Calculated properties

## CoSi<sub>2</sub>(111) (bare, Si-Co-Si termination), C atom (in C4H10Ga; bonded to 3 H and C; one of 2 alike) of reacted GaEt3 (split into C4H10Ga (on Co and Si) and C2H5 (on Si)), areal coverage of 0.91 per square nanometer
RPBE ΔSCF on r²SCAN+rVV10 geometries results
remark: not checked against measurements; other products may be lower
core-level C 1s binding-energy shift (relative to C bonded to 3 H and C in gaseous GaEt3, after adding the adsorbate-free surface's work function): -1.15 eV

## bare Ir(111), C atom (in C6H18HfN3; bonded to 3 H and N; C-N 1.45 Å) of the adsorbed product of the step Hf(NMe2)4 → Hf(NMe2)3* + NMe2*, coverage 0.98 per nm²
RPBE ΔSCF on r²SCAN+rVV10 geometries results
remark: not checked against measurements; the product may have lower forms; the hole is probably overscreened in this small cell
core-level C 1s binding-energy shift (relative to C bonded to 3 H and N in gaseous Hf(NMe2)4, after adding the adsorbate-free surface's work function): 0.08 eV

## bare Rh(111), C atom (bonded to 3 F, and to Rh of the surface) of intact adsorbed CF3, coverage 1.01 per nm²
r²SCAN ΔSCF on r²SCAN+rVV10 geometries results
remark: not checked against measurements
core-level C 1s binding-energy shift (relative to C bonded to 4 H in gaseous CH4, after adding the adsorbate-free surface's work function): 3.53 eV
initial-state part of the C 1s shift (relative to C bonded to 4 H in gaseous CH4, after adding the adsorbate-free surface's work function): 6.98 eV
final-state (screening) part of the C 1s shift (relative to C bonded to 4 H in gaseous CH4, after adding the adsorbate-free surface's work function): -3.45 eV

## bare W(110), C atom (in C6H18HfN3; bonded to 3 H and N; one of 6 alike) of the adsorbed product of the step Hf(NMe2)4 → Hf(NMe2)3* + NMe2*, coverage 0.88 per nm²
PBEsol ΔSCF on r²SCAN+rVV10 geometries results
remark: not checked against measurements; the product may have lower forms
core-level C 1s binding-energy shift (relative to C bonded to 3 H and N in gaseous Hf(NMe2)4, after adding the adsorbate-free surface's work function): -0.62 eV

## α-cristobalite SiO<sub>2</sub> (101) with silanol number α<sub>OH</sub> = 4.9 nm⁻² (single silanols), C atom (in C6H19AlN3; bonded to 3 H and N; C-N 1.48 Å; one of 2 alike) of reacted Al(NMe2)3 (turned into C6H19AlN3 (with H from the slab, on O)), areal coverage of 0.61 per square nanometer
r²SCAN ΔSCF on r²SCAN+rVV10 geometries results
remark: not checked against measurements; other products may be lower
core-level C 1s binding-energy shift (relative to C bonded to 3 H and N in gaseous Al(NMe2)3): 0.80 eV
initial-state part of the C 1s shift (relative to C bonded to 3 H and N in gaseous Al(NMe2)3): 1.36 eV
final-state (screening) part of the C 1s shift (relative to C bonded to 3 H and N in gaseous Al(NMe2)3): -0.56 eV

## RuAl(110) (clean surface), C atom (bonded to 3 H and N; one of 6 alike) of intact adsorbed HfCp(NMe2)3, areal coverage of 1.00 per square nanometer
r²SCAN ΔSCF on r²SCAN+rVV10 geometries results
remark: not checked against measurements; partly dissociated, with a bond stretched by over 18%; at best metastable, as a reacted form is lower
core-level C 1s binding-energy shift (relative to C bonded to 3 H and N in gaseous HfCp(NMe2)3, after adding the adsorbate-free surface's work function): -0.53 eV
initial-state part of the C 1s shift (relative to C bonded to 3 H and N in gaseous HfCp(NMe2)3, after adding the adsorbate-free surface's work function): 1.56 eV
final-state (screening) part of the C 1s shift (relative to C bonded to 3 H and N in gaseous HfCp(NMe2)3, after adding the adsorbate-free surface's work function): -2.09 eV

## (-111)-oriented monoclinic ZrO<sub>2</sub> after surface hydroxylation (4.5 × 10¹⁴ OH/cm² in bridging sites), C atom (in C6H18N3O3Zr; bonded to 2 H, N and O) of the adsorbed product of the step O-Zr(NMe2)3* + O3 → O-Zr(NMe2)2(NMeCH2-OOOH)* (earlier: Zr(NMe2)4 binds at O-H and loses NMe2 as HNMe2), areal coverage of 0.75 per square nanometer
r²SCAN ΔSCF on r²SCAN+rVV10 geometries results
remark: not checked against measurements; the product may have lower forms
core-level C 1s binding-energy shift (relative to C bonded to 3 H and N in gaseous Zr(NMe2)4): 0.80 eV
initial-state part of the C 1s shift (relative to C bonded to 3 H and N in gaseous Zr(NMe2)4): 2.05 eV
final-state (screening) part of the C 1s shift (relative to C bonded to 3 H and N in gaseous Zr(NMe2)4): -1.25 eV

## pristine molybdenum (110) substrate, C atom (bonded to 2 F and C, and to Mo of the surface) of intact adsorbed hexafluorobutadiene, areal coverage of 0.89 per square nanometer
PBEsol ΔSCF on r²SCAN+rVV10 geometries results
remark: not checked against measurements; at best metastable, as a reacted form is lower
core-level C 1s binding-energy shift (relative to C bonded to 2 F and C in gaseous C4F6, after adding the adsorbate-free surface's work function): -3.64 eV